- LaNi₂AsO₆ [P1, No. 1]: r2SCAN+U+rVV10 B0 121 GPa
- Pu₂BeSi₃ [Fmmm, No. 69], (1 1 1) facet: RPBE hydrogen adsorption energy calculated with the RPBE functional -0.44 eV
- BiInS₃ [Cmc2₁, No. 36]: r2SCAN+rVV10 density 5.55 g/cm^3, decomposition energy (negative if stable) 69 meV atom⁻¹, energy of cohesion 3.42 eV/atom
- TiSn₃O₈ [Immm, No. 71], (0 0 1) facet: band alignment in G0W0 (on r2SCAN's bands) IP (G0W0, most stable surface) 8.73 eV, G0W0 electron affinity 4.82 eV
- Pb₈Ge₇VF₄₈ [P-1, No. 2]: PBE0 heat of formation -2.62 eV/atom
- LiTa₅Ru₆ [Immm, No. 71], (1 1 2) facet: r²SCAN surface energy σ 2.55 J/m2
- Cu2Cd2In [P-3m1], (11-20) surface: r²SCAN surface energy σ 0.91 J/m2
- Ba₅Ru₂O₉(O₂) [C2/c, No. 15]: r²SCAN net magnetization 0.00 Bohr magnetons per atom
- CdZn4Se5 [I-4]: r2SCAN+rVV10 density 5.43 g/cm^3, decomposition energy (negative if stable) 4 meV atom⁻¹, energy of cohesion 2.95 eV/atom
- LiBi [P4/mmm, No. 123]: r2SCAN+rVV10 B0 39 GPa
- Ag₂ZnGeTe₄ [I-4, No. 82]: r2SCAN+rVV10 V/N 30.0 Å^3/atom
- Nb₃₆MnSi₂₃ [Pmm2, No. 25]: r²SCAN net magnetization 0.04 Bohr magnetons per atom